Calculated properties

formula, space group, case, theory, remark, result
Cd2GeTe4, No. 82, Cu interstitial (Cu_i), r2SCAN+rVV10, may include the filling of a band, Cu–host binding energy for a single guest atom -0.59 eV
aluminum vanadium oxide AlVO4, No. 12, Cu interstitial (Cu_i), r²SCAN, may include the filling of a band, Cu–host binding energy for a single guest atom -1.45 eV
Rb8Hg2In5VTe16, No. 111, Cu interstitial (Cu_i), r2SCAN+rVV10, -, Cu–host binding energy for a single guest atom 0.07 eV; V(host + one Cu atom) − V(host) 5.3 Å3; total magnetic moment of the cell with one extra Cu atom relative to the pristine cell 1 Bohr magnetons
magnesium sulfide MgS, No. 75, Cu interstitial (Cu_i), r²SCAN, -, Cu–host binding energy for a single guest atom -1.16 eV; V(host + one Cu atom) − V(host) -5.1 Å3; total magnetic moment of the cell with one extra Cu atom relative to the pristine cell 1 Bohr magnetons
Li3In17N18, Pm, interstitial Cu, r²SCAN, may include the filling of a band, Cu–host binding energy for a single guest atom -0.81 eV
magnesium titanium nitride Mg6Ti9N16, No. 166, Cu interstitial (Cu_i), r²SCAN, may include the filling of a band, Cu–host binding energy for a single guest atom -0.37 eV
Mg2Sc7InTiTe14Se2, R3m, interstitial Cu, r2SCAN+rVV10, in a cell of 27 atoms, Cu–host binding energy for a single guest atom 0.21 eV; V(host + one Cu atom) − V(host) 5.1 Å3
MoTeO6, No. 14, Cu interstitial (Cu_i), r²SCAN, may include the filling of a band, Cu–host binding energy for a single guest atom -0.37 eV
Rb8Hg4AlVSi2Te16, No. 111, Cu interstitial (Cu_i), r2SCAN+rVV10, -, Cu–host binding energy for a single guest atom 0.19 eV; V(host + one Cu atom) − V(host) 12.4 Å3; total magnetic moment of the cell with one extra Cu atom relative to the pristine cell 1 Bohr magnetons
vanadium molybdenum oxide V2Mo2O11, No. 9, Cu interstitial (Cu_i), r²SCAN, may include the filling of a band, Cu–host binding energy for a single guest atom 0.11 eV
vanadium molybdenum oxide V2Mo4O17, No. 2, Cu interstitial (Cu_i), r²SCAN, may include the filling of a band, Cu–host binding energy for a single guest atom 0.33 eV
calcium vanadium oxide CaV2O6, No. 12, Cu interstitial (Cu_i), r²SCAN, -, Cu–host binding energy for a single guest atom -0.93 eV; V(host + one Cu atom) − V(host) 25.6 Å3; total magnetic moment of the cell with one extra Cu atom relative to the pristine cell 1 Bohr magnetons
Mg2Ti3Se8, P213, interstitial Cu, r2SCAN+rVV10, may include the filling of a band, Cu–host binding energy for a single guest atom 0.03 eV
Cd14TiSe16, Pma2, interstitial Cu, r2SCAN+rVV10, may include the filling of a band, Cu–host binding energy for a single guest atom -0.18 eV
lithium chromium oxide Li2CrO4, No. 148, Cu interstitial (Cu_i), r²SCAN, with one Li atom pushed out of its site, Cu–host binding energy for a single guest atom -1.20 eV; V(host + one Cu atom) − V(host) -1.1 Å3
Mg2Sn3Se7S, No. 198, Cu interstitial (Cu_i), r2SCAN+rVV10, may include the filling of a band, Cu–host binding energy for a single guest atom 0.15 eV
Sc2Te2Se, No. 70, Cu interstitial (Cu_i), r2SCAN+rVV10, "in a cell of 20 atoms, may include the filling of a band", Cu–host binding energy for a single guest atom -0.76 eV
molybdenum oxide MoO3, No. 197, Cu interstitial (Cu_i), SCAN, "in a cell of 16 atoms, may include the filling of a band", Cu–host binding energy for a single guest atom -0.09 eV
Rb8Hg4InSn2VTe16, No. 111, Cu interstitial (Cu_i), r2SCAN+rVV10, -, Cu–host binding energy for a single guest atom 0.20 eV; V(host + one Cu atom) − V(host) 14.0 Å3; total magnetic moment of the cell with one extra Cu atom relative to the pristine cell 1 Bohr magnetons
lithium mercury tin telluride Li2HgSnTe4, No. 121, Cu interstitial (Cu_i), r2SCAN+rVV10, "with one Li atom pushed out of its site, may include the filling of a band", Cu–host binding energy for a single guest atom -0.57 eV
KIn2VN4, P3121, interstitial Cu, r²SCAN, may include the filling of a band, Cu–host binding energy for a single guest atom -2.21 eV